B35 iron germanide | vdW-DF-cx | N(E) within ~0.2 eV of E_F: 0.806 states/eV per atom | spin polarization near E_F: -53.12 % | largest atomic spin magnetic moment: 1.364 Bohr magnetons [measured: ordered moment = 1.7 μB (hexagonal, for Fe, neutron diffraction)]
AgAl4 (R-3m, No. 166), -2% axial strain in the [11-20] direction | DFT-PBEsol | N(E) within ~0.2 eV of E_F: 0.321 states/eV per atom | strain energy per atom: 1.548 meV per atom | uniaxial stress (tension positive): -1.582 GPa
MgPt2Cd (I4/mmm, No. 139) | r2SCAN+SOC | N(E) within ~0.2 eV of E_F: 0.257 states/eV per atom | average Fermi velocity: 10.03 10⁵ m/s
Mg2ScIn (P4/mmm, No. 123) | r2SCAN+SOC | N(E) within ~0.2 eV of E_F: 0.530 states/eV per atom | average Fermi velocity: 5.855 10⁵ m/s
SrPt3Al2 (P6/mmm, No. 191), fixed LaPt3Al2 cell | rMS-RPBEl | N(E) within ~0.2 eV of E_F: 0.277 states/eV per atom
MoCu4 (R-3m, No. 166), fixed MoPd4 cell | AM05 | N(E) within ~0.2 eV of E_F: 0.592 states/eV per atom
Ni2AgAl3 (Cmmm, No. 65) | DFT (LDA) | N(E) within ~0.2 eV of E_F: 0.293 states/eV per atom
ZrSe (P4/nmm, No. 129), fixed ZrS cell | DFT-HSE06 | N(E) within ~0.2 eV of E_F: 0.541 states/eV per atom | average Fermi velocity: 4.761 10⁵ m/s
YPdCu4 (R3m, No. 160), fixed YPdAu4 cell | r2SCAN-L | N(E) within ~0.2 eV of E_F: 0.531 states/eV per atom
Th2NBiO (P3m1, No. 156) | DFT (LDA) | N(E) within ~0.2 eV of E_F: 0.285 states/eV per atom
YRh3Ga2 (P6/mmm, No. 191) | r2SCAN+SOC (remark: doubtful) | N(E) within ~0.2 eV of E_F: 0.551 states/eV per atom
Zr2Mo (P-3m1, No. 164), fixed Ta2Mo cell | rev-vdW-DF2 | N(E) within ~0.2 eV of E_F: 1.246 states/eV per atom
RuCo4Al5 (P4/mmm, No. 123) | SOGGA | N(E) within ~0.2 eV of E_F: 0.386 states/eV per atom
hexagonal close-packed tin | WC | N(E) within ~0.2 eV of E_F: 0.504 states/eV per atom
Al2In3P4Sb (R3m, No. 160) | DFT (LDA) | N(E) within ~0.2 eV of E_F: 0.077 states/eV per atom
NbO (niobium monoxide) (Pm-3m, No. 221), 2.5 GPa | r2SCAN+D3(BJ) | N(E) within ~0.2 eV of E_F: 0.334 states/eV per atom